With PBEsol, we obtain for the band of the antisymmetric Mo-Cl stretch of Cl bonded to Mo (one mode per cell) at the reacting site before the step O-H* + (O)2MoCl3* → (O)3MoCl2* + HCl (earlier: MoCl5 binds at O-H and loses Cl as HCl, then the grafted group loses Cl as HCl to another O-H) on amorphous SiO2 with 4.1 OH per nm² (1.5 nm² cell) (remark: such values missed their lab check in r2SCAN+rVV10; one small patch, and a learned potential made the glass; less sure, as it couples to atoms that were held) a harmonic frequency of 359 cm^-1.